DFT results

| compound | space group | theory | lattice parameter a [Å] | lattice parameter c [Å] |
|---|---|---|---|---|
| HfSn₄S₂Se₈ | #156 | r2SCAN+rVV10 | 3.778 | 30.85 |